r²SCAN+D3(BJ) run on InGa3P2As2 [R3m, No. 160], point defect Sn_As (site 1 of 4), 1-in-12 replacement (remark: doubtful) finished: net spin moment of the cell = 0.218 μB, largest spin moment on one atom = 0.021 μB
BEEF-vdW run on ScTaGa [P4/nmm], (100) surface, 9.7 Å film (remark: doubtful: it includes the strain energy of another functional's geometry) finished: surface energy = 1.93 J/m²
LAK run on Ni6TiSi3Ge [Amm2, No. 38] finished: theoretical band gap = 0.00 eV
PET-MAD-S 1.6 (machine-learned potential) run on LaYO3 [C2/m, No. 12] finished: elastic Debye temperature = 324.9 K
r2SCAN run on Co4Pt2Cu(11-20) surface [R-3m, No. 166], thickness t = 6.5 Å finished: net magnetic moment = 1.23 μB per atom
HSE06 run on SrMgSn(010) surface [Pnma, No. 62], thickness t = 9.7 Å finished: ionization potential = 3.21 eV
DD-RSH-CAM run on hexagonal Ga2S3, point defect Te_S (site 3 of 3), 1-in-18 replacement finished: theoretical widest gap near the Fermi level = 2.700 eV, theoretical gap between filled and empty levels = 2.700 eV [observed: undoped Ga2S3 (Cc): band gap = 3.4 eV]
HSE12+SOC run on Zn5Se2Te3(100) surface [Imm2, No. 44], thickness t = 8.3 Å finished: electron affinity = 3.13 eV